Simulation summary

tetragonal PrRuSi (P4/nmm, tetragonal) | r²SCAN-L (remark: 4f moments left out) | net magnetic moment 0.00 μB per atom
Co2Ni2Cu3 (Imm2), at 8 GPa | optB88-vdW | net magnetic moment 0.56 μB per atom
tetragonal Sr4Cr3O10 (I4/mmm, tetragonal), -1.6% biaxial strain in the (001) plane | DFT-PBEsol (remark: not the ground state) | net magnetic moment 0.34 μB per atom
tetragonal Mn3Fe3Co2Ni2 (P4mm, tetragonal), -1.5% biaxial strain in the (001) plane | SOGGA (remark: doubtful) | net magnetic moment 0.74 μB per atom
hexagonal BaMnCO3F2 (P63/m, hexagonal), spins ferromagnetic | PBE0-1/3 | net magnetic moment 0.62 μB per atom
Co3CuAl4 (P3m1) | DFT-PBEsol | net magnetic moment 0.44 μB per atom
orthorhombic MnGa2SbO8 (Cmmm, orthorhombic) | DFT-HSE06 | net magnetic moment 0.17 μB per atom
tetragonal MnCuCo4Sn2 (P4/mmm, tetragonal), +1.5% biaxial strain in the (001) plane | DFT-PBEsol | net magnetic moment 0.71 μB per atom